amorphous silicon aluminum titanium oxynitride (Al/(Si+Al+Ti) = 0.45, Ti/(Si+Al+Ti) = 0.06, N/(N+O) = 0.36) by DFT-HSE06 (remark: a learned potential made the glass) => calculated band gap including tail states 3.686 eV
glassy Si21.9Ta9.2Ti3.1O51.3N14.5 by DFT-HSE06 (remark: a learned potential made the glass) => calculated band gap including tail states 3.046 eV
amorphous Mg50Si50 oxynitride with 12% N by DFT-HSE06 (remark: a learned potential made the glass) => calculated band gap including tail states 4.604 eV
amorphous Si46Al41Y13 oxide by DFT-HSE06 (remark: a learned potential made the glass) => calculated band gap including tail states 5.778 eV
amorphous Si69Ta21Ti10 oxynitride with 29% N by DFT-HSE06 (remark: a learned potential made the glass) => calculated band gap including tail states 3.411 eV
amorphous Si72La23Al5 oxynitride with 31% N by DFT-HSE06 (remark: a learned potential made the glass) => calculated band gap including tail states 4.528 eV
amorphous Si71Sc29 oxynitride with 11% N by DFT-HSE06 (remark: a learned potential made the glass) => calculated band gap including tail states 4.822 eV
glassy Si18.1Ta14.8O55N12.1 by DFT-HSE06 (remark: a learned potential made the glass) => calculated band gap including tail states 3.659 eV